Computed values

r²SCAN predicts that Pd4AgAu3 (P2/m) has an intraband plasma frequency of 5.19 eV, a root mean square (RMS) electron velocity on the Fermi surface of 5.69 ×10⁵ m/s, a ρλ of 11.4 ×10⁻¹⁶ Ω m², a lowest plasma frequency ω_p of 4.78 eV, a max. plasma freq. of 5.66 eV and a resistivity–mean free path product along the best axis of 8.89 ×10⁻¹⁶ Ω m².
r²SCAN predicts that Mg5NiCu4 (P4/mmm) has a formation enthalpy of -0.1 eV atom⁻¹.
r²SCAN predicts that LaCu3Ge (Cmcm) has a La 5d PDOS per atom integrated over occupied states of 2.3, a normalized first moment of the occupied La 5d projected density of states about E_F of -2.33 eV, a La 4f PDOS per atom integrated over occupied states of 0.2, a normalized first moment of the occupied La 4f projected density of states about E_F of -1.85 eV, a Cu 3d PDOS per atom integrated over occupied states of 9.7 and a normalized first moment of the occupied Cu 3d projected density of states about E_F of -2.86 eV.
r²SCAN gives Y2MgRh3 (P-3m1) (remark: metallic, and in good metals electrons carry most of the heat) a Pugh's ratio B/G of 2.47, a longitudinal wave velocity of 4.83 km s⁻¹, a transverse speed of sound of 2.48 km s⁻¹, a mean acoustic wave velocity of 2.78 km s⁻¹, a characteristic Debye temperature Θ of 314 K and a theoretical minimum κ_L of 0.79 W/(m·K).
r²SCAN gives SrMgAg2Ga (Imm2) an electric field gradient V_zz at Sr of 2.58 ×10²¹ V/m², a (V_xx − V_yy)/V_zz at the Sr site of 0.41, a size of the Sr NMR quadrupolar coupling C_Q of 19.1 MHz, a max. NQR freq. (Sr) of 3.13 MHz, an electric field gradient V_zz at Mg of 0.64 ×10²¹ V/m² and a (V_xx − V_yy)/V_zz at the Mg site of 0.25.
r²SCAN gives Ti6IrPd5 (Immm) an intraband plasma frequency of 3.93 eV, a root mean square (RMS) electron velocity on the Fermi surface of 3.47 ×10⁵ m/s, a ρλ of 11.9 ×10⁻¹⁶ Ω m², a lowest plasma frequency ω_p of 3.76 eV, a max. plasma freq. of 4.06 eV and a resistivity–mean free path product along the best axis of 10.7 ×10⁻¹⁶ Ω m².
r²SCAN predicts that UPtGa5 (P4/mmm) has an average Bader volume per U atom of 20.5 Å³, an average Bader volume per Pt atom of 22.9 Å³ and an average Bader volume per Ga atom of 17.1 Å³.
r²SCAN gives CaAuScSe3 (P21/m) an Au–Se nearest-neighbor distance of 2.61 Å, a Sc–Se nearest-neighbor distance of 2.74 Å and a Ca–Se nearest-neighbor distance of 2.97 Å.
HSE predicts that Cs2SrYbSb2 (P-4m2) has a calculated minimum direct band gap of 1.99 eV, a bandgap calculated with spin–orbit coupling (SOC) of 1.41 eV and a calculated SOC-corrected minimum direct gap of 1.43 eV.
r²SCAN+rVV10 gives GdInCl6 (C2) an opposite-spin valence band edge below the VBM of 0.10 eV and an energy of the other spin channel's band edge above the conduction band minimum of 0.04 eV.
r²SCAN gives YPtZn (P-62m) a colour parameter L* of 76, an a* coordinate in CIELAB color space of 3, a b* value of 5 and a chroma C* of 6.
r²SCAN predicts that YMgGa3 (I-4m2) has a volume-specific absorption cross-section σ_abs/V of a small sphere in H₂O (400–700 nm) of 12 μm²/μm³ and a volume-specific absorption cross-section σ_abs/V of a small sphere in H₂O (700–1350 nm) of 5.0 μm²/μm³.
r²SCAN+rVV10 gives Ba2ZnCoO2Te2 (P3m1) a magnitude of the spin contribution to the cobalt magnetic moment in the presence of SOC of 2.12 μ_B.
HSE predicts that Mn2F5 (C2/c) has a size of the largest magnetic moment inside any manganese atomic sphere of 3.80 μ_B.
r²SCAN predicts that La8Si5Sb (I-4) has a shear elastic modulus of 29.3 GPa, a modulus of elasticity of 74.1 GPa, a ν of 0.27, a crystallographic density D_x of 5.47 g/cc, a bulk modulus of 52.6 GPa and a universal anisotropy index A^U of 0.15.
r²SCAN gives Zr2Pd2Ag2InAl (P-4m2) an average Bader charge of Zr of 1.62 e, an average Bader charge of Pd of -1.36 e, an average Bader charge of Ag of -0.82 e, an average Bader charge of In of 0.09 e and an average Bader charge of Al of 1.02 e.
r²SCAN gives Y3Mg3PdGa2 (P-62m) a shear elastic modulus of 41.8 GPa, a modulus of elasticity of 104 GPa, a ν of 0.25, a crystallographic density D_x of 4.85 g/cc, a bulk modulus of 68.2 GPa and a universal anisotropy index A^U of 0.54.
r²SCAN predicts that LiEu3SiO4Cl3 (Pmna) has a net magnetic moment μ of 1.8 μB/atom.
r²SCAN+rVV10 predicts that C14H9N3O3 (P21) has a VB1–VB2 splitting of 0.00 eV.
HSE gives C16H22N8NiO10 (P-1) a calculated minimum direct band gap of 4.13 eV.
r²SCAN gives KNa2PtO2 (Pnnm) a net magnetic moment μ of 0.0 μB/atom.
r²SCAN + SOC gives Tl2CdCl4 (Pbam) a r2SCAN+SOC band gap of 3.10 eV.
r²SCAN gives Y3Cu2Zn (P4/mmm) a volume per atom of 21 Å3/atom.
r²SCAN+rVV10 gives CsRbCa2Bi2 (P4mm) a m_h* (ab plane) of 2.3 m₀ and a m*_h,∥c of 14 m₀.
r²SCAN gives Ca3Ti2O7 (I4/mmm) an electron eff. mass (ab plane) of 0.43 m₀.
HSE predicts that plutonium(III) oxysulfide (Pu2O2S) (P-3m1) has a calculated band-gap energy of 2.3 eV.
r²SCAN+U gives La2CoHfO6 (P21/c) an electron DOS effective mass of 14 m₀, an effective density of states in the conduction band at 300 K of 1.3e+21 cm^-3, an energy of the next same-spin conduction band above the lowest conduction band of 0.00 eV, a m_h* of 8.3 m₀, a hole DOS mass m_dh of 11 m₀ and a valence band effective density of states N_v at 300 K of 8.6e+20 cm^-3.
HSE predicts that CsRbSbF5 (Cmcm) has a calculated band-gap energy of 6.1 eV.
r²SCAN predicts that HfTi3Al3 (P63/m) has a size of the Ti NMR quadrupolar coupling C_Q of 14.8 MHz, a max. NQR freq. (Ti) of 3.18 MHz, an electric field gradient V_zz at Al of 1.54 ×10²¹ V/m², a (V_xx − V_yy)/V_zz at the Al site of 0.63, a size of the Al NMR quadrupolar coupling C_Q of 5.45 MHz and a max. NQR freq. (Al) of 1.53 MHz.
r²SCAN predicts that Na15Pb4 (I-43d) has a colour parameter L* of 78, an a* coordinate in CIELAB color space of -1, a b* value of 7 and a chroma C* of 7.
r²SCAN predicts that CaPt2O4 (P42/mmc) has an electronic density of states at the Fermi level N(E_F) of 0.64 per eV per atom.
r²SCAN predicts that Y2PtSi2 (C2/m) has a Fermi-level density of states g(E_F) in the presence of SOC of 0.50 per eV per atom and a cohesion energy calculated with SO coupling of 5.64 eV atom⁻¹.